DFT results

We ran BEEF-vdW on Ni-site Cu (Cu$_{Ni}$) in PdNi$_4$In (space group F$\bar{4}$3m) (x_Cu = 3.12%) and found that its density of states within about 0.4 eV of the Fermi level is 1.153 states/eV per atom.
We ran HSE06 hybrid DFT on Bi-site Pb (Pb$_{Bi}$) in La$_6$Bi$_2$AsTe$_3$ (space group P$\bar{1}$) (1 out of 6) and found that its density of states within about 0.4 eV of the Fermi level is 0.336 states/eV per atom.